First-principles data

Formula, Space group, System, Functional, Substitution energy [eV]
cesium hafnium chloride (Cs2HfCl6), No. 225, "Se(Cl), sublattice concentration 1/24", MACE-MPA-0 (machine-learned potential), 2.3